DFT results

## cubic KSnH3 [Pm-3m, No. 221]
PBEsol results
volume per atom: 15.8 Å^3/atom

## trigonal MgSiAs2 [P3m1, No. 156]
r2SCAN results
volume per atom: 24.0 Å^3/atom

## orthorhombic Ta2W2C3N [Fmm2, No. 42]
PBE results
ΔEf: -0.39 eV atom⁻¹

## HfV3Si8 [Amm2], +1.5% uniaxial strain along [001]
PBEsol results
d_max from Hf to its first coordination shell: 2.837 angstrom
mean strain normal to the load axis: -0.398 %

## tetragonal Ge2CO2 [I-4m2, No. 119]
MACE-MPA-0+D3(BJ) (machine-learned potential) results
remark: without LO-TO splitting
highest-frequency Γ mode without LO–TO splitting: 662 1/cm

## orthorhombic AuCuIn [Cmcm, No. 63], under biaxial strain of +2% in the (001) plane, other dimensions fixed
PBE results
average nearest-neighbor distance: 2.798 angstrom
shortest Cu–neighbor distance in the first coordination shell: 2.783 angstrom
d_max from Cu to its first coordination shell: 2.874 angstrom

## monoclinic YFe2O4 [C2, No. 5]
PBE+U results
ΔEf: -2.48 eV atom⁻¹

## Pb2SnTiO6 [I4mm]
MACE-MPA-0 (machine-learned potential) results
ΔEf: -2.01 eV atom⁻¹

## rhombohedral LaYAl2O6 [R32, No. 155], under uniaxial strain of -0.8% in the [0001] direction
PBE results
volume per atom: 10.7 Å^3/atom

## Li2ZrMoO4 [P-6m2], +1.5% biaxial strain in the (0001) plane
PBEsol results
calculated energy band gap: 0.00 eV

## trigonal In4Te2SeS [P3m1, No. 156], biaxially strained by -4.5% in the (0001) plane
LDA results
calculated energy band gap: 0.24 eV

## bunsenite (NiO), biaxially strained by +2.4% in the (001) plane
PBE results
remark: not the ground state; doubtful
electronic DOS in a window of about ±0.2 eV centered on the Fermi energy: 1.000 states/eV per atom
Fermi velocity averaged over the Fermi surface: 3.889 10⁵ m/s
maximum site-projected spin moment: 0.000 μ_B
total energy per atom referenced to zero strain: 39.97 meV/atom
avg. in-plane stress (+ = tension): 7.976 GPa
spin polarization P close to the Fermi level: 0.75 %
observed: unstrained NiO (Fm-3m): ordered moment = 2 μB (for Ni, bulk)